Simulation summary

HSE06+SOC gives valence-band holes in monoclinic Cu3SSe2TaTe (Cm) a Seebeck coefficient at 900 K (doping 1e+18 per cm³) of 609 μV/K, a Seebeck coefficient at 900 K (doping 1e+19 per cm³) of 413 μV/K, a Seebeck coefficient at 900 K (doping 1e+20 per cm³) of 236 μV/K and a Seebeck coefficient at 900 K (doping 1e+21 per cm³) of 120 μV/K.
HSE06+SOC gives valence-band holes in Ruddlesden-Popper HfO4Sr2 (I4/mmm) a Seebeck coefficient at 900 K (doping 1e+18 per cm³) of 812 μV/K, a Seebeck coefficient at 900 K (doping 1e+19 per cm³) of 614 μV/K, a Seebeck coefficient at 900 K (doping 1e+20 per cm³) of 416 μV/K and a Seebeck coefficient at 900 K (doping 1e+21 per cm³) of 227 μV/K.
r²SCAN+SOC gives electrons as charge carriers in triclinic Ge2O5Sr (P-1) a Seebeck coefficient at 900 K (doping 1e+18 per cm³) of -503 μV/K, a Seebeck coefficient at 900 K (doping 1e+19 per cm³) of -307 μV/K and a Seebeck coefficient at 900 K (doping 1e+20 per cm³) of -132 μV/K.
r²SCAN+SOC predicts that holes in wurtzite MgSe (P63mc) has a Seebeck coefficient at 900 K (doping 1e+18 per cm³) of 749 μV/K, a Seebeck coefficient at 900 K (doping 1e+19 per cm³) of 551 μV/K, a Seebeck coefficient at 900 K (doping 1e+20 per cm³) of 356 μV/K and a Seebeck coefficient at 900 K (doping 1e+21 per cm³) of 181 μV/K.
HSE06+SOC predicts that electrons as charge carriers in rhombohedral AgBiS2 (silver bismuth sulfide) (R-3m) has a Seebeck coefficient at 900 K (doping 1e+18 per cm³) of 43 μV/K, a Seebeck coefficient at 900 K (doping 1e+19 per cm³) of -309 μV/K, a Seebeck coefficient at 900 K (doping 1e+20 per cm³) of -191 μV/K and a Seebeck coefficient at 900 K (doping 1e+21 per cm³) of -80 μV/K.
HSE06+SOC predicts that electrons as charge carriers in orthorhombic GaNb3O9 (gallium niobium oxide) (Pmc21) has a Seebeck coefficient at 900 K (doping 1e+18 per cm³) of -746 μV/K, a Seebeck coefficient at 900 K (doping 1e+19 per cm³) of -547 μV/K, a Seebeck coefficient at 900 K (doping 1e+20 per cm³) of -350 μV/K and a Seebeck coefficient at 900 K (doping 1e+21 per cm³) of -157 μV/K.
r²SCAN+SOC gives electrons in HfZrO4 (P21) a Seebeck coefficient at 900 K (doping 1e+18 per cm³) of -850 μV/K, a Seebeck coefficient at 900 K (doping 1e+19 per cm³) of -651 μV/K, a Seebeck coefficient at 900 K (doping 1e+20 per cm³) of -453 μV/K and a Seebeck coefficient at 900 K (doping 1e+21 per cm³) of -257 μV/K.
HSE06+SOC gives valence-band holes in hexagonal NSbSr3 (P63/mmc) a Seebeck coefficient at 900 K (doping 1e+18 per cm³) of 505 μV/K, a Seebeck coefficient at 900 K (doping 1e+19 per cm³) of 312 μV/K, a Seebeck coefficient at 900 K (doping 1e+20 per cm³) of 154 μV/K and a Seebeck coefficient at 900 K (doping 1e+21 per cm³) of 67 μV/K.